CCSD(T)//ωB97X-D3(BJ) run on ion-pair production in the gas phase (e + TiOBr2 → TiOBr⁺ + Br⁻ + e) (remark: not checked against measurements; some of this molecule's thresholds have a large triples correction) finished: thermodynamic energy threshold E_thr at 0 K = 8.60 eV
RPBE run on a single Au adatom on two layers of pseudomorphic Au on Ru(0001) (remark: not checked against measurements; the adatom is metastable, as it's lower once it enters or rearranges the surface; the added element's arrangement is assumed) finished: surface migration energy by the hopping mechanism, easiest direction = 0.144 eV
GGA-PBEsol run on Co vacancy on Si-terminated fluorite CoSi2(311), without reconstruction, thermodynamically most stable termination (remark: not checked against measurements; a lower form of the defect may exist; may depend on the cell's size; this ideal face wouldn't be stable in equilibrium) finished: effective formation energy, measured from the perfectly stoichiometric bulk crystal at 300 °C = -0.09 eV
DD-r2SCAN run on monoclinic Ga2O3, technetium at the gallium position, at the Ga site with 6 O neighbors (average distance 2.00 Å), spin moment 1 μB in the +3 charge state and 2 μB in the +2 charge state, with the +3 charge state in a metastable structure finished: transition level ε(+3/+2) measured from the VBM = 0.58 eV, transition level ε(+3/+2) measured down from the CBM = 4.96 eV
r²SCAN run on InP (F-43m) with Be on 6.25% of the In sites (1.2×10²¹ cm⁻³), periodic array of neutral dopants, at the undoped r2SCAN+rVV10 lattice, no spin-orbit coupling (remark: not checked against measurements) finished: εv − εF = 0.261 eV, EC − EF = 1.363 eV
scalar-relativistic r2SCAN run on germanium–tungsten neutral-atom pair in isolation, lowest-lying state found, taken as positive with the positive pole at W finished: dipole moment at a separation of 0.8 Å = 4.16 D, dipole moment at a separation of 0.9 Å = 3.87 D, dipole moment at a separation of 1 Å = 3.50 D, dipole moment at a separation of 1.1 Å = 1.20 D, dipole moment at a separation of 1.2 Å = 1.27 D, dipole moment at a separation of 1.3 Å = -0.79 D
r²SCAN run on amorphous multicomponent oxide with In, Ga and Zn cations in a mole ratio of 1:1:2, Ga atom (neighbours O at 1.79, 1.82 and 1.84 Å; nearest metal Ga at 2.90 Å; 2.04 Å from the defect) at an O vacancy (charge +1; the missing O was bonded to 2 Ga and 1 Zn; nearest metals Ga at 1.6 Å, Ga at 2.0 Å, Zn at 2.3 Å, Zn at 3.5 Å and Ga at 3.6 Å) (remark: not checked against measurements; a learned potential made the glass; this method's Ga and In couplings were 30 to 70% too small in two measured radicals; the isotropic part lacks core polarization; this form is never the stable one in HSE06) finished: ⁶⁹Ga isotropic HFC constant = 157 MHz, smallest-magnitude principal component of the ⁶⁹Ga HFC tensor = 132 MHz, principal ⁶⁹Ga hyperfine coupling constant of intermediate magnitude = 133 MHz, principal ⁶⁹Ga hyperfine coupling constant of largest magnitude = 208 MHz
PBE0-D3(BJ)/SMD//B3LYP-D4 run on cleavage of the Zr-O bond in Zr(OH)3-OSi(OH)3 (a model cluster for Zr silicate) by aqueous HF, 3 added explicit waters, c(etchant) = 1 mol/L, via initial addition of the new group to the metal (remark: this method missed its lab check; includes the metal's uptake of water; the metal may hold too few waters; forms with a further bridge, which can be much lower, were left out) finished: relative Gibbs energy of the post-reaction complex (25 °C, separated reactants as zero) = -43.8 kJ/mol
RPBE on r2SCAN geometries run on Ta2AlC (P63/mmc) finished: heat of formation (against diamond) = -0.6 eV/atom
GGA-PBEsol run on OH-terminated amorphous SiO2 (4.1 OH nm⁻²), band of the O-H stretch of weakly hydrogen-bonded OH bonded to Si (the lower in wavenumber of 2 such; one mode per cell) at the reacting site before the step O-H* + O-MoCl4* → (O)2MoCl3* + HCl (earlier: MoCl5 binds at O-H and loses Cl as HCl), in-plane cell area of 1.5 nm² (remark: such values missed their lab check in r2SCAN+rVV10; one small patch, and a learned potential made the glass) finished: ω_harm = 3339 1/cm
RPBE on rescaled r2SCAN geometries run on NbAs (I4_1md), freestanding 0.59-nm-thick (001)-oriented thin film, 4-atomic-layer asymmetric slab, ordered O adsorption on the Nb-terminated top side at 8.3 × 10¹⁴ atoms/cm², 300 K, conduction along the high-conductance in-plane <100> axis (remark: not checked against measurements) finished: width-normalized ballistic conductance at ΔEF = -0.2 eV = 3.09 G₀/nm, width-normalized ballistic conductance at ΔEF = -0.1 eV = 3.62 G₀/nm, width-normalized ballistic conductance at ΔEF = +0.1 eV = 3.90 G₀/nm, width-normalized ballistic conductance at ΔEF = +0.2 eV = 3.99 G₀/nm
r²SCAN run on amorphous In-Ga-Zn oxide (In:Ga:Zn = 5:1:6), In atom (bonded to 4 O and 1 H; to 5 O without the defect; 2.15 Å from the defect) at an O vacancy holding one H (charge +1; as H on metal; the missing O was bonded to 2 In and 2 Zn; nearest metals Zn at 1.9 Å, In at 2.0 Å, In at 2.2 Å, Zn at 2.4 Å and Zn at 3.0 Å) (remark: such values missed their lab check, which had only other elements; a learned potential made the glass) finished: quadrupole coupling constant C_Q of ¹¹⁵In = 318 MHz, EFG tensor asymmetry = 0.61
r²SCAN run on vacancy-compensated Ca-doped Pca2₁ ZrO2, Ca on 3.12% of cation sites and vacancies on 1.56% of O sites, Zr31CaO63 SQS (one configuration), (001) film strained biaxially by -3%, collective polarization reversal with role reversal of polar and spacer layers (remark: the same calculation in r2SCAN+rVV10 missed its lab check; real films switch at far lower fields) finished: ideal coercive field from the steepest point of the switching energy profile, forward = 9.1 MV/cm, intrinsic switching field from the maximum slope of the energy path, backward = 7.1 MV/cm
transition-state theory on PBEsol with r2SCAN+rVV10's prefactor run on a single Mo adatom on Cu(110) under 1.5% of biaxial tension (remark: not checked against measurements; the adatom is metastable, as it's lower once it enters or rearranges the surface) finished: surface-diffusion hop rate per path, lowest-barrier direction, 25 °C = 1.1e+09 s⁻¹, surface-diffusion hop rate per path, lowest-barrier direction, 100 °C = 4.8e+09 s⁻¹, surface-diffusion hop rate per path, lowest-barrier direction, 250 °C = 2.5e+10 s⁻¹, surface-diffusion hop rate per path, lowest-barrier direction, 400 °C = 6.3e+10 s⁻¹
RPBE//rev-vdW-DF2 run on surface reaction TiCl2(ads) + H(ads) → TiCl(ads) + HCl(ads) on γ-TiAl(110), Al-terminated (remark: this method puts whole depositions too far uphill; may include the slab's own magnetism) finished: ΔEr (each adsorbed species calculated separately) = 2.10 eV
r2SCAN on r2SCAN+rVV10 geometries run on free-standing (111) slab of cubic (Fm-3m) HfO2 with 4 cation layers, no adsorbates, symmetry imposed (remark: not checked against measurements) finished: relative energy of the parent bulk polymorph, referenced to bulk monoclinic P21/c = 233.2 meV per cation
r²SCAN run on amorphous multicomponent oxide with In, Ga and Zn cations in a mole ratio of 3:1:1, In atom (bonded to 5 O; 3.22 Å from the defect) at an O vacancy holding one H (charge -1; as H on metal; the missing O was bonded to 2 In and 1 Zn; nearest metals In at 1.6 Å, In at 2.1 Å, In at 2.2 Å, Zn at 2.6 Å and Zn at 3.1 Å) (remark: such values missed their lab check, which had only other elements; a learned potential made the glass; it may ionize in a larger cell; metals trap two of the electrons, and in HSE06 such forms are almost never as stable as charge +1) finished: quadrupole coupling constant C_Q of ¹¹⁵In = -318 MHz, EFG tensor asymmetry = 0.54
ωB97M-V//ωB97X-D3(BJ) run on gas-phase dissociation Zn(OSiMe3)2⁺ → Zn(OSiMe3)⁺ (rearranged) + OSiMe3 (remark: not checked against measurements) finished: energy change on dissociation at 0 K = 1.46 eV
rev-vdW-DF2//r2SCAN+rVV10 run on HfCl4 on an initially clean TiO2(001) surface, anatase polymorph, molecular adsorption, coverage 0.78 nm⁻² (remark: not checked against measurements; the real surface's reconstruction is left out; a bond of the surface opens) finished: energy of adsorption, negative when adsorption is favorable = -3.45 eV
rev-vdW-DF2 run on I-substituted Pt(111) (one host atom replaced in the top layer), iodine relaxes away from the ideal site finished: height of I relative to the top atomic plane of the clean surface = 1.86 Å, displacement Δr of I from its nominal lattice site = 2.32 Å, d_min(I–Pt) = 2.61 Å, Bader charge on I = 0.12 e, maximum host-atom displacement Δr_max = 0.11 Å
r2SCAN with semicore states run on InGaZnO4 quenched into the amorphous state at 3 K ps⁻¹, O atom (bonded to 3 In and 1 Ga at 1.92 to 2.42 Å), quenched structure 7, no defects (remark: such values missed their lab check; a learned potential made the glass) finished: electric quadrupole coupling constant C_Q of the O-17 nucleus = -2.89 MHz
transition-state theory on optB88-vdW//r2SCAN+rVV10 run on a-Ta2O5 with a surface OH coverage of 4.7 per nm², reaction [C5H7O2]* + HfCl4 → Cl* + [C5H7O2]HfCl3* at a full inhibitor layer of acetylacetone (enol) (bound by Hacac + OH* → C5H7O2* + H2O; 3.1 per nm²), less one molecule per cell,, in-plane cell area 1.27 nm², pressure of the gas 10 Pa (remark: not checked against measurements; a higher saddle may lie on the way; from a constrained structure, not a true saddle; one patch of a glass that a learned potential made; the slab has a lower form; with estimated vibrations) finished: lg(k/s⁻¹) for the reaction starting from the adsorbed state, 250 °C = -3.1
harmonic transition-state theory on r2SCAN+rVV10//rev-vdW-DF2 run on AlHF* → AlH* + F* on Al/Ni-terminated NiAl(110) (remark: the same calculation in rev-vdW-DF2 missed its lab check on barriers) finished: 200 °C forward rate constant, log10(k/s⁻¹) = 2.3, 300 °C forward rate constant, log10(k/s⁻¹) = 4.1, 400 °C forward rate constant, log10(k/s⁻¹) = 5.4, lg(k_rev/s⁻¹) at 300 °C, site-normalised, unit coverages = 12.4
r2SCAN with semicore states run on amorphous In-Zn oxide (In:Zn = 1:3), Zn atom (bonded to 5 O at 1.95 to 2.45 Å), defect-free, quenched sample 2 (remark: such values missed their lab check; a learned potential made the glass) finished: ⁶⁷Zn quadrupole coupling constant (C_Q) = -22.3 MHz
r2SCAN+rVV10 run on a-Si2N2O with coverages of 1.7 nm⁻² for NH2, 3.4 nm⁻² for OH and 3.4 nm⁻² for NH, etch step (*NH)(*O)SiF2 + H2O(g) → (*NH)SiF2(OH) + *OH (H2O breaking the Si-O back bond; once the site has reacted with 1 HF), at the Si that starts bonded to F at 1.58, F at 1.60, O at 1.62 and N at 1.68 Å, whose 1.62 Å bond breaks, 1.18 nm² cell (remark: one patch of a glass that a learned potential made; one site of one small amorphous model; the surface is metastable, as it has a lower form) finished: Hirshfeld charge of the reacting H in the TS = 0.12 e
r2SCAN with HSE06 band edges run on wurtzite AlN (P63mc), As on Al's site finished: zero-phonon line energy E_ZPL for capture of a hole by the defect with charge 0 = 3.09 eV, relaxation energy E_rel (hole capture, initial charge 0) = 1.25 eV, average phonon energy for hole capture in charge state 0 = 57 meV, lower bound to the Huang-Rhys S factor for hole capture at a centre in charge state 0 = 22.0, classical barrier height Eb for nonradiative h⁺ capture at q = 0 = 0.68 eV, full width at half maximum of the emission band at 300 K for hole capture at charge 0 = 0.70 eV
HSE run on N on O's site in a stack of orthorhombic Hf0.5Zr0.5O2 between W(001) electrodes with 6.0 more O per nm², electrode surface layer at interface 1, local coordination 1×W + 2×Zr, areal concentration 7.5×10¹³ cm⁻² (remark: one site in one model; the defect moves or rebonds away from this site; includes another atom's leaving its site; includes a wider rearrangement of the stack; only its sign was checked against measurements) finished: Δφbn (positive if EWF rises) = -0.16 eV
transition-state theory on rev-vdW-DF2//r2SCAN+rVV10 run on H-passivated Ge(100)-2×1 with each dimer atom bonded to one H, PH3 adsorbed, in-plane cell area 1.28 nm², pressure of the gas 10 Pa (remark: not checked against measurements) finished: log10 of the equilibrium fractional coverage by the intact molecule at 250 °C, ignoring reactions = -8.7
scalar-relativistic r2SCAN run on phosphorus–ruthenium neutral-atom pair in isolation, lowest-energy electronic solution found, classical scattering integral over the repulsive part of the pair potential, Ru impact on P at rest, energy as E_lab (remark: not checked against measurements) finished: nuclear stopping cross section at 426 eV = 555 eV Å², nuclear stopping cross section at 1279 eV = 1050 eV Å², nuclear stopping cross section at 4263 eV = 1780 eV Å², nuclear stopping cross section at 12789 eV = 2570 eV Å²
harmonic transition-state theory on rev-vdW-DF2 run on reaction TiCpCl3* + H* → TiCpCl2* + HCl* on Si-terminated C49-TiSi2(021) (axes a < c < b) (remark: this method missed its lab check on barriers; only an estimate, as no saddle converged) finished: log10 of the forward rate constant in site⁻¹ s⁻¹ at 200 °C and unit coverages = 3.2, log10 of the forward rate constant in site⁻¹ s⁻¹ at 300 °C and unit coverages = 4.9, log10 of the forward rate constant in site⁻¹ s⁻¹ at 400 °C and unit coverages = 6.1
HSE run on interstitial H atom near the interface of a HfO2 layer on Si(001), 7.9 Å into the Si from interface 2, the lower (001) face of Si against HfO2, bonded to 2 Si at charge +1, bonded to 1 Si at charge -1 (remark: one site in one model) finished: net spin magnetic moment in charge state -1 = 0.00 μ_B, shortest bond length of the H atom, to Si, charge state -1 = 1.681 Å, IAO atomic charge of H for the defect in charge state -1 = -0.24 e
scalar-relativistic CCSD(T) run on lithium–sodium neutral-atom pair in isolation, lowest-lying state found, measured from the free-atom dissociation limit (remark: not checked against measurements) finished: V(r = 0.6 Å) = 78.76 eV, V(r = 0.7 Å) = 47.39 eV, V(r = 0.8 Å) = 28.91 eV, V(r = 0.9 Å) = 18.07 eV, V(r = 1 Å) = 11.66 eV, V(r = 1.1 Å) = 7.797 eV